DFT results

[optB88-vdW] B2 GdRh: P-wave velocity = 3.71 km s⁻¹, transverse speed of sound = 1.60 km s⁻¹, Debye temperature θD = 196 K; vs measured: Debye temperature = 198 K (CsCl type, polycrystal, calorimetric, heat pulse calorimetry)
[vdW-DF2] chalcopyrite zinc silicon phosphide: calculated band-gap energy = 1.71 eV; vs measured: band gap = 2.07 eV (chalcopyrite)